{"formula": "Zr-Cu-Pd-Al compound Zr2CuPdAl2", "sg": "C2/m, #12", "xc": "PBEsol", "volume per atom [Å^3/atom]": 16.3}